Calculations on CaNiGa2 in Cmcm, no. 63 with r2SCAN+rVV10 yield a heat of formation of -0.53 eV atom⁻¹. Calculations on lithium iodide in Fm-3m, no. 225 with PBEsol yield a heat of formation of -1.39 eV atom⁻¹. In experiments on it, the formation enthalpy is -270.3 kJ/mol, or -1.401 eV/atom (cubic, 298 K). With HSE06, we obtain for GaSO3H in P-1, no. 2 (remark: doubtful: it includes the strain energy of another functional's geometry) a heat of formation of -1.11 eV atom⁻¹. Calculations on BaNiGe2 in R-3m, no. 166 with LDA (remark: doubtful: it includes the strain energy of another functional's geometry) yield a heat of formation of -0.53 eV atom⁻¹. With HSE06, we obtain for TiTe4 in P4/mcc a heat of formation of -0.49 eV atom⁻¹. With r²SCAN, we obtain for Cu2Sn3 in P6_3/mmc, no. 194 a heat of formation of 0.07 eV atom⁻¹. With MACE-MPA-0 (machine-learned potential), we obtain for UPtIn in P-62m a heat of formation of -0.45 eV atom⁻¹. Calculations on Ti5Sb in Cmmm, no. 65 with PET-MAD-S 1.6 (machine-learned potential) yield a heat of formation of -0.28 eV atom⁻¹. Calculations on ordered In0.5Ga0.5F3 in R-3, no. 148 with PBEsol yield a heat of formation of -2.57 eV atom⁻¹. Calculations on V2Se in P4/nmm, no. 129 with r²SCAN (remark: doubtful: it includes the strain energy of another functional's geometry) yield a heat of formation of -0.51 eV atom⁻¹. With r²SCAN, we obtain for Li2RaGeTe2Se2 in Fmm2, no. 42 a heat of formation of -1.15 eV atom⁻¹. With LDA, we obtain for Sc2TaNbGe2 in P-4m2 (remark: doubtful: it includes the strain energy of another functional's geometry) a heat of formation of -0.66 eV atom⁻¹. Calculations on ordered Hg0.2Zn0.8Te in I-4m2, no. 119 with WC (remark: doubtful: it includes the strain energy of another functional's geometry) yield a heat of formation of -0.25 eV atom⁻¹. Calculations on PdNi2Zn3 in P4/mmm, no. 123 with GAM (remark: doubtful: it includes the strain energy of another functional's geometry) yield a heat of formation of -0.34 eV atom⁻¹. With PBEsol, we obtain for Zr2PdGa in P4/mmm, no. 123 a heat of formation of -0.62 eV atom⁻¹. Calculations on Mo2Co3NiSi6 in Pm, no. 6 with r²SCAN yield a heat of formation of -0.31 eV atom⁻¹. With r²SCAN, we obtain for KSbSSe in Cm, no. 8 (remark: doubtful: it includes the strain energy of another functional's geometry) a heat of formation of -0.78 eV atom⁻¹. With PBEsol, we obtain for Ti2TaNbSe8 in Cm, no. 8 a heat of formation of -0.76 eV atom⁻¹. With r2SCAN+D3(BJ), we obtain for V4SeS7 in P3m1 (remark: doubtful: it includes the strain energy of another functional's geometry) a heat of formation of -1.05 eV atom⁻¹. Calculations on Ga6P2As3Sb in Cm, no. 8 with MACE-MPA-0 (machine-learned potential) yield a heat of formation of -0.33 eV atom⁻¹. Calculations on Y2FeAl5Ga in I4mm, no. 107 with LDA (remark: doubtful: it includes the strain energy of another functional's geometry) yield a heat of formation of -0.50 eV atom⁻¹. Calculations on Cr2Ga2SeS5 in Cm, no. 8 with r2SCAN+rVV10 yield a heat of formation of -0.95 eV atom⁻¹. Calculations on Nb4CuGaC2 in P-6m2, no. 187 with r²SCAN (remark: doubtful: it includes the strain energy of another functional's geometry) yield a heat of formation of -0.48 eV atom⁻¹. Calculations on CaCuP2 in Cmcm, no. 63 with LDA (remark: doubtful: it includes the strain energy of another functional's geometry) yield a heat of formation of -0.67 eV atom⁻¹. With SevenNet-l3i5 (machine-learned potential), we obtain for SrPb2O2Cl2 in C2/m, no. 12 (remark: doubtful: it includes the strain energy of another functional's geometry) a heat of formation of -1.71 eV atom⁻¹. With MACE-MPA-0 (machine-learned potential), we obtain for B2Al8P2Sb7As in Pm, no. 6 a heat of formation of -0.07 eV atom⁻¹. With WC, we obtain for Hf3ZrBi2As2 in P3m1, no. 156 (remark: doubtful: it includes the strain energy of another functional's geometry) a heat of formation of -0.72 eV atom⁻¹. With PET-OMat-S (machine-learned potential), we obtain for WCoPt in Imm2 a heat of formation of -0.16 eV atom⁻¹. Calculations on HfAu2Zn in Fm-3m, no. 225 with OFR2 (remark: doubtful: it includes the strain energy of another functional's geometry) yield a heat of formation of -0.45 eV atom⁻¹. With r2SCAN+SOC, we obtain for La2Ru2Ga2C in C2/m, no. 12 (remark: doubtful: it includes the strain energy of another functional's geometry) a heat of formation of -0.62 eV atom⁻¹. With r2SCAN+rVV10, we obtain for Pb4CdSTe4 in R-3m, no. 166 (remark: doubtful: it includes the strain energy of another functional's geometry) a heat of formation of -0.51 eV atom⁻¹. With optPBE-vdW, we obtain for Ba4SbI5 in C2/m, no. 12 (remark: doubtful: it includes the strain energy of another functional's geometry) a heat of formation of -1.94 eV atom⁻¹.